1. W2MoSe2Te4 in P3m1, no. 156, neutral W monovacancy (VW) (next to 6 Se), 36-atom cell: r2SCAN+rVV10 mean outward NN displacement Δr around the defect 0.039 Å, displacement d_max of the most displaced host atom 0.088 Å
2. AgRhF4 in C2/c, neutral Ag vacancy, 24-atom cell: r²SCAN mean outward NN displacement Δr around the defect 0.025 Å, displacement d_max of the most displaced host atom 0.223 Å